Computed values

- CH2F2 adsorbed on hydroxylated anatase TiO2(001), with 4.7 terminal OH per nm², coverage 0.78 per nm², intact: r2SCAN+rVV10 (remark: the real surface's reconstruction is left out) shortest non-bonded adsorbate F to surface Ti distance 3.12 Å, largest C-F bond length change, adsorbed minus free molecule 0.019 Å, largest C-H bond length change, adsorbed minus free molecule -0.002 Å
- F$_{2}$ on TiN(111) capped by 1 ML O in the N lattice sites of the next layer, molecularly adsorbed at 1.08 per nm²: r2SCAN+rVV10 (remark: a lower site may have been missed; an idealized termination; at best metastable, as a reacted form is lower in r2SCAN+rVV10) shortest non-bonded adsorbate F to surface Ti distance 3.17 Å, largest change in d(F–F) from the free to the adsorbed molecule 0.026 Å